DFT results

Ti3Pt4Si4 (C2/m), arsenic atom occupying a silicon lattice site (next to 6 Pt and 3 Ti), site fraction 1/12 / r2SCAN / substitutional energy 1.42 eV
WAl5 (P6322), Fe substituting for W, 1 in 6 / SevenNet-l3i5 (machine-learned potential) / substitutional energy 0.63 eV
Zr3GeN2 (P63/mmc), hafnium atom occupying a zirconium lattice site (3-fold site), site fraction 1/18 / r²SCAN+SOC (remark: doubtful: it includes the strain energy of another functional's geometry) / substitutional energy 0.20 eV
Ti8N4O (P-4m2), chlorine atom occupying a nitrogen lattice site (site 2 of 3), site fraction 1/8 / PBEsol / substitutional energy 3.98 eV